Computed values

A nanosheet of 4H-PbI2 [P63mc] (2-layer-thick film) was studied in PBE+D3(BJ), where its mean distance to the nearest neighbour equals 3.242 Å, its height between the outermost atoms equals 10.83 Å and its mean spacing of the layers equals 7.032 Å.

FePt3 [Pmmm] was studied in r²SCAN, where its net magnetic moment equals 1.1 μB per atom. Measurements on FePt3 (disordered, Fm-3m) find a saturation moment per atom of 1 μB (disordered by plastic deformation, 24.9 at.% Fe).

Within PET-OMat-S+D3(BJ) (machine-learned potential), InAl2As2Sb [Imm2] is found to have a shear modulus (Hill average) of 28.04 GPa, a Young's modulus (Hill average) of 72.71 GPa, a Poisson's ratio (Hill average) of 0.297, a Vickers hardness (empirical estimate) of 4.234 GPa, a longitudinal speed of sound in a polycrystal of 4.595 km/s and a transverse speed of sound in a polycrystal of 2.470 km/s.

SnGe4STe4(11-20) surface [R3m] (film thickness 8.4 Å) was studied in PET-MAD-S 1.6 (machine-learned potential), where its surface energy equals 0.3 J/m².

Within r²SCAN, Si3Ge [C2] is found to have an energy of mixing from Ge and Si in the P43212 structure of 18.53 meV/atom.

VCo3N [Pm-3m] was studied in GGA-PBEsol, where its density of states within about 0.4 eV of the Fermi level equals 1.162 states/eV per atom, its spin polarisation near the Fermi level equals 30.10 % and its largest spin moment on one atom equals 1.243 μB.

PbGeCSi [P3m1] was studied in r²SCAN, where its density of states within about 0.4 eV of the Fermi level equals 0.108 states/eV per atom.

Ag3Pt(111) surface [Pm-3m] (film thickness 9.3 Å) was studied in r²SCAN, where its work function equals 4.8 eV.